Computed values

r2SCAN+rVV10, without spin-orbit coupling, averaged at 300 K, over all directions run on HP3-silicon disulfide finished: average hole effective mass = 1.29 m_0
r2SCAN, averaged at 300 K, over all directions run on monoclinic BeNa2SiSe4 in C2, no. 5 finished: average hole effective mass = 0.69 m_0
r2SCAN+rVV10, without spin-orbit coupling, averaged at 300 K, over all directions run on As4S6 in Fd-3m finished: average hole effective mass = 1.19 m_0
r2SCAN+rVV10, averaged at 300 K run on rhombohedral ZnSnB2O6 in R-3, no. 148 finished: average hole effective mass = 1.78 m_0
r2SCAN, averaged at 300 K, over all directions run on triclinic Al4Y4O11 in P1, no. 1 finished: average hole effective mass = 1.19 m_0
r2SCAN+rVV10, without spin-orbit coupling, averaged at 300 K, over all directions run on NaDyO2 in C2/c finished: average hole effective mass = 3.71 m_0
a calculation of effective masses (r2SCAN on HSE06's structure, without spin-orbit coupling) run on tetragonal GaLiGe2N4 in I-4, no. 82 finished: average hole effective mass = 1.35 m_0, lowest hole effective mass in any crystal direction = 1.21 m_0, highest hole effective mass in any crystal direction = 1.43 m_0, valence-band DOS effective mass = 4.87 m_0, separation ΔE between the top valence band and the next lower band at the hole band edge = 0.00 eV, minimum VB1–VB2 splitting over states near the VBM = 0.00 eV
r2SCAN+rVV10, without spin-orbit coupling, averaged at 300 K, over all directions run on GaVI2Br in Pnma finished: average hole effective mass = 3.57 m_0
r2SCAN, averaged at 300 K, over all directions run on orthorhombic bismuth metasilicate in Cmc21, no. 36 finished: average hole effective mass = 1.58 m_0
r2SCAN, averaged at 300 K, over all directions run on tetragonal strontium dicarbide finished: average hole effective mass = 3.08 m_0
r2SCAN+rVV10, averaged at 300 K run on LiSbO3 in Pnna finished: average hole effective mass = 2.53 m_0
r2SCAN+rVV10, without spin-orbit coupling, averaged at 300 K, over all directions run on orthorhombic NbAgK2S4 in Fddd, no. 70 finished: average hole effective mass = 1.36 m_0